First-principles data

* Si2CN4 [Aea2], interstitial Cu, with the pure elements as reservoirs: HSE06 (remark: a lower state may be missing; not checked against measurements) defect formation energy E^f for a mid-gap Fermi level 2.01 eV, most stable charge state with the Fermi level at midgap 1 e, ΔEf(q = +2) with the Fermi energy at the VBM -1.28 eV, ΔEf(q = +1) with the Fermi energy at the VBM -0.88 eV, ΔEf(q = -1) with the Fermi energy at the VBM 6.77 eV, ΔEf(q = -2) with the Fermi energy at the VBM 11.28 eV
* diamond cubic Si [Fd-3m], Zn on Si's site, with the pure elements as reservoirs: rev-vdW-DF2 with HSE06 band edges (remark: not checked against measurements) defect formation energy E^f for a mid-gap Fermi level 2.01 eV, most stable charge state with the Fermi level at midgap -2 e
* GaAlSb2 [P-4m2], Gd on Al's site, an ordered alloy, with the pure elements as reservoirs: r2SCAN+rVV10 with HSE06 band edges (remark: the guest's 4f shell is frozen; not checked against measurements) defect formation energy E^f for a mid-gap Fermi level 0.13 eV, most stable charge state with the Fermi level at midgap 0.00 e
* hexagonal lanthanum(III) oxide, indium incorporated on the lanthanum sublattice, using elemental reference phases for the atomic chemical potentials: r2SCAN with HSE06 band edges (remark: not checked against measurements) defect formation energy E^f for a mid-gap Fermi level 5.53 eV, most stable charge state with the Fermi level at midgap 0.00 e
* 2H-molybdenum(IV) telluride, lithium incorporated on the molybdenum sublattice, using elemental reference phases for the atomic chemical potentials: HSE06 (remark: a hybrid suits this metal reservoir poorly; not checked against measurements) defect formation energy E^f for a mid-gap Fermi level 2.31 eV, most stable charge state with the Fermi level at midgap -1 e, ΔEf(q = 0) with the Fermi energy at the VBM 2.60 eV, ΔEf(q = -1) with the Fermi energy at the VBM 2.92 eV, ΔEf(q = -2) with the Fermi energy at the VBM 3.83 eV, ΔEf(q = -3) with the Fermi energy at the VBM 4.89 eV
* tetragonal barium titanium oxide [P4mm], rhodium incorporated on the barium sublattice, using elemental reference phases for the atomic chemical potentials: r2SCAN with HSE06 band edges (remark: the perfect host is probably unstable at 0 K; not checked against measurements) defect formation energy E^f for a mid-gap Fermi level 7.19 eV, most stable charge state with the Fermi level at midgap 1 e
* Ge₄S₃Se [P1̄], tin incorporated on the sulfur sublattice, ordered alloy, Wyckoff site 2i with 3 Ge neighbors at an average distance of 2.43 Å, chemical potentials of the pure elements: r2SCAN+rVV10 with HSE06 band edges (remark: not checked against measurements) defect formation energy E^f for a mid-gap Fermi level 2.47 eV, most stable charge state with the Fermi level at midgap 0.00 e
* hafnium zirconate [P1̄], gold at an interstitial site, ordered compound, μi set to the pure elements: r2SCAN with HSE06 band edges (remark: a lower state may be missing; not checked against measurements) defect formation energy E^f for a mid-gap Fermi level 5.44 eV, most stable charge state with the Fermi level at midgap 1 e
* cubic dysprosium(III) oxide, selenium incorporated on the oxygen sublattice, using elemental reference phases for the atomic chemical potentials: HSE06 (remark: the guest's 4f shell is frozen; not checked against measurements) defect formation energy E^f for a mid-gap Fermi level 5.04 eV, most stable charge state with the Fermi level at midgap 0.00 e, ΔEf(q = +4) with the Fermi energy at the VBM -1.23 eV, ΔEf(q = +2) with the Fermi energy at the VBM 1.26 eV, ΔEf(q = 0) with the Fermi energy at the VBM 5.04 eV, ΔEf(q = -1) with the Fermi energy at the VBM 10.18 eV
* hafnium(IV) silicate [I4₁/amd], nickel incorporated on the silicon sublattice, using elemental reference phases for the atomic chemical potentials: r2SCAN with HSE06 band edges (remark: not checked against measurements) defect formation energy E^f for a mid-gap Fermi level 6.95 eV, most stable charge state with the Fermi level at midgap -1 e
* Ge4Se3S [P-1], Rh on Ge's site, an ordered alloy, on the 2i site with 1 S + 2 Se neighbours at a mean 2.53 Å, with the pure elements as reservoirs: HSE06 (remark: a lower state may be missing; a hybrid suits this metal reservoir poorly; not checked against measurements) defect formation energy E^f for a mid-gap Fermi level -0.03 eV, most stable charge state with the Fermi level at midgap 0.00 e, ΔEf(q = 0) with the Fermi energy at the VBM -0.03 eV, ΔEf(q = -1) with the Fermi energy at the VBM 0.83 eV
* rock-salt lead monoselenide [Fm3̄m], lithium at an interstitial site, using elemental reference phases for the atomic chemical potentials: r2SCAN+rVV10 with HSE06 band edges (remark: a lower state may be missing; not checked against measurements) defect formation energy E^f for a mid-gap Fermi level -0.91 eV, most stable charge state with the Fermi level at midgap 1 e
* Aurivillius-phase strontium bismuth tantalum oxide [Cmc2₁], cobalt at an interstitial site, using elemental reference phases for the atomic chemical potentials: rev-vdW-DF2 with HSE06 band edges (remark: a lower state may be missing; not checked against measurements) defect formation energy E^f for a mid-gap Fermi level 0.54 eV, most stable charge state with the Fermi level at midgap 3 e
* BiSbTe3 [P2/m], Ga on Sb's site, an ordered alloy, with the pure elements as reservoirs: r2SCAN+rVV10 with HSE06 band edges (remark: an unsure finite-size correction; not checked against measurements) defect formation energy E^f for a mid-gap Fermi level -0.02 eV, most stable charge state with the Fermi level at midgap 0.00 e
* Al₈As₇Sb [F4̄3m], sulfur incorporated on the antimony sublattice, ordered compound, μi set to the pure elements: rev-vdW-DF2 with HSE06 band edges (remark: not checked against measurements) defect formation energy E^f for a mid-gap Fermi level -1.88 eV, most stable charge state with the Fermi level at midgap 1 e
* cubic strontium titanium oxide [Pm3̄m], manganese incorporated on the strontium sublattice, using elemental reference phases for the atomic chemical potentials: rev-vdW-DF2 with HSE06 band edges (remark: not checked against measurements) defect formation energy E^f for a mid-gap Fermi level 4.11 eV, most stable charge state with the Fermi level at midgap 1 e